First-principles data

Task: estimate the PET-OMAD-S (machine-learned potential) result for Al4AsSb3 in I-42m (-2.4% biaxial strain in the (001) plane).
Answer: volume 26.8 Å³ per atom

Q: What does DFT-PBE give for GeSc2S2Te2 in I-4m2 (remark: doubtful: it includes the strain energy of another functional's geometry)?
A: The energy of formation is -1.03 eV per atom.

Task: estimate the DFT-PBE result for Pr2Cr5Co6Ni6 in R-3m.
Answer: volume 13.1 Å³ per atom

Task: estimate the PET-OMat-S (machine-learned potential) result for rhombohedral hafnium titanium niobium nitride Hf2Ti2NbN5 in R3m.
Answer: elastic constant C44 173.9 GPa, Poisson's ratio (Hill average) 0.277, longitudinal speed of sound in a polycrystal 6.890 km/s, transverse speed of sound in a polycrystal 3.824 km/s and elastic Debye temperature 575.0 K